Crystal, Symmetry, Functional, Result
TaPb2O4, No. 139, PBEsol, average volume per atom 15.0 Å³ per atom
Hf4GaC2Te, P-6m2, PET-OMat-S (machine-learned potential), frequency of the lowest Γ-point optical mode (negative values denote imaginary frequencies) 55.98 cm⁻¹